Calculated properties

B2GP-PLYP-D3(BJ)//ωB97X-D3(BJ) predicts that the gas-phase dissociative ionization e⁻ + NMe2Pr → nPr⁺ (rearranged) + NMe2 + 2 e⁻ (parent molecule: N,N-dimethylpropylamine) (remark: this method's mean absolute error is over its lab check's limit) has a thermochemical threshold E_th(0 K) of 10.39 eV.